Computed values

Fe2Ir2Rh2Pt3 (space group Cm) by DFT-HSE06 (remark: not the ground state; doubtful) => atomic volume 14 Å^3/atom
HfTa4Nb5(101) slab (space group P4/mmm), 12.9 Å film by DFT-PBEsol => E_vac − E_F 3.8 eV
Ba2NiB2O6 (space group C2/m) by AM05 => largest single-site spin moment (m_max) 1.591 Bohr magnetons
MgIrO4(001) slab (space group P21/c), 7.5 Å film by DFT-r2SCAN => E_vac − E_F 5.9 eV
Ba3Mg2Zn(101) slab (space group P4/mmm), 11.7 Å film by vdW-DF2 (remark: doubtful: it includes the strain energy of another functional's geometry) => surface energy σ 0.4 J m-2
BaSr3Pd (space group I4mm), neutral V_{Sr} (9-fold site), 25-atom cell, from the pure elements by DFT-PBEsol => energy of formation 1.3 eV
Ir3RhSi4 (space group Pm), neutral V_{Si} (site 3 of 4), 32-atom cell by HSEsol => mean density of states in a window of roughly ±0.4 eV centred on E_F 0.292 states/eV per atom
Y3MgZnGa (space group Cm) by DFT-r2SCAN => density ρ 4.928 g/cm^3, mean distance to the closest neighbouring atom 3.045 Å, mean bond length at the Zn site for 14-fold coordination 3.382 Å, mean bond length at the Mg site for 14-fold coordination 3.317 Å
Y3C (space group R-3m), (11-20) surface, 3.5 Å film by DFT-PBEsol => surface energy σ 1.1 J m-2
ordered W0.5Mo1.5CuAl5 (space group Cmmm), neutral V_{Al} (next to 6 Al, 2 Cu, 3 Mo and 1 W), 32-atom cell, from the pure elements by r2SCAN+SOC (remark: doubtful: it includes the strain energy of another functional's geometry) => energy of formation 3.3 eV
YPtGa4 (space group Cmcm) by PET-MAD-S 1.6 (machine-learned potential) => atomic volume 18 Å^3/atom
chalcopyrite CuBSe2(110) slab, 5.6 Å film by DFT-r2SCAN => electron affinity 4.5 eV
La2Zn2Al3 (space group Cmcm) by DFT (LDA) => mean density of states in a window of roughly ±0.4 eV centred on E_F 0.613 states/eV per atom, G_VRH 42.29 GPa, modulus of elasticity (Hill average) 105.5 GPa, isotropic Poisson ratio (VRH) 0.247
HfIrCuAl(110) slab (space group F-43m), 8.8 Å film by DFT-r2SCAN => mean density of states in a window of roughly ±0.2 eV centred on E_F 0.540 states/eV per atom
MgLa2Zn4Si3 (space group C222), Al_{Zn} (site 1 of 3), 1 in 12 by DFT-r2SCAN => substitution energy 0.3 eV
CaCu2Al2 (space group P4/nmm), (100) surface, 6.2 Å film by DFT-r2SCAN => surface energy σ 1.2 J m-2